compound & case & theory & remark & isotropic HFCC of ⁶⁷Zn [MHz] & smallest-magnitude principal component of the zinc-67 hyperfine interaction [MHz] & principal value of A(⁶⁷Zn) with the second-largest magnitude [MHz] & largest-magnitude ⁶⁷Zn A-tensor principal component [MHz] \\
\hline
amorphous InGaZnO4 & Zn atom (neighbours O at 1.97, 2.06, 2.07, 2.15 and 2.30 Å; H at 2.00 Å; nearest metal Zn at 2.73 Å; 2.0 Å from the defect) at interstitial H (charge 0; as H on metal; nearest metals Zn at 1.7 Å, Zn at 2.0 Å, Ga at 2.7 Å, Zn at 2.9 Å and In at 3.2 Å) & HSE06 on r2SCAN geometries & a learned potential made the glass; the isotropic part lacks core polarization; this form is never the stable one in HSE06 & -19.6 & -12.6 & -22.9 & -23.4 \\